DFT results

[r2SCAN+U] cubic Ba2 Fe1 O6 Sb1 (Fm-3m): calculated least direct gap = 2.45 eV